Simulation summary

Within r²SCAN+rVV10, a polar Pca2_1 Hf0.5Zr0.5O2(001) slab between the Ti faces of two TiN(111) electrodes shorted together (8 cation planes thick, ordered alloy, rock-salt TiN strained to fit the film, abrupt single-domain model, polarization counted from cubic fluorite, with 1/2 H added for each outermost cation at its top interface) (remark: not checked against measurements) is found to have a difference between the polarities in the two interfaces' mean electron barrier (polarized up minus down) of 0.54 eV, an energy difference between the polarities (polarized up minus down) of -0.02 J/m² and a voltage on the top electrode that makes both polarities equally stable (to first order) of 0.02 V.